amorphous Si2N2O, manganese-on-silicon substitution, mean over sites, Fermi level at the valence band's top, against δ-Mn and Si | r2SCAN (remark: the same calculation in HSE06 failed its lab check in oxides; a learned potential made the glass) | formation energy of the +1 charge state: 2.96 eV | formation energy of the 0 charge state: 3.06 eV | formation energy of the -1 charge state: 4.42 eV | formation energy of the -2 charge state: 7.34 eV